{"compound": "α-cristobalite SiO2(101) slab carrying 4.9 NH2 per nm² of surface", "system": "surface N atom (bonded to 2 H and Si; level with the surface's top heavy atom; one of 4 alike)", "method": "r2SCAN+rVV10", "remark": "one of several forms of this termination; the surface is metastable, as it has a lower form", "bond length N-H [Å]": 1.01, "bond length N-Si [Å]": 1.71}
{"compound": "NH2- and NH-covered beta-phase Si3N4(0001) (6.0 and 6.0 per nm², respectively)", "system": "surface N atom (bonded to H and Si, and to Si of the adsorbate; donating an H bond to N; level with the adsorbate-free surface's top heavy atom) beside the adsorbed product of the step N-H* + SiH2Cl2 → N-SiH2Cl* + HCl, coverage 0.67 per nm²", "method": "r2SCAN+rVV10", "remark": "the product may have lower forms", "bond length N-H [Å]": 1.03, "bond length N-Si [Å]": 1.74, "bond length N-Si (to the adsorbate) [Å]": 1.68, "hydrogen-bond length from H to its acceptor (donated to N) [Å]": 1.94}